SevenNet-0 (machine-learned potential) run on GaAlN2O8 in C2, -0.8% biaxial strain in the (001) plane finished: cell volume per atom = 11.1 Å^3/atom
PBEsol run on Pb2TiNbO6 in P4/mmm, -4.5% uniaxial strain along [110] (remark: doubtful) finished: strain-induced change in total energy = 14.97 meV/atom
PBE run on WPb2 in P6222 finished: cell volume per atom = 22.8 Å^3/atom
PBE run on ZnSiN2 in R3m finished: a-axis length = 3.086 angstrom, unit cell dimension c = 15.69 angstrom, density ρ = 4.678 g/cc, mean nearest-neighbour distance = 1.790 angstrom, distance from zinc to the closest atom in its first coordination shell = 1.952 angstrom, longest Zn bond length in the first coordination shell = 2.133 angstrom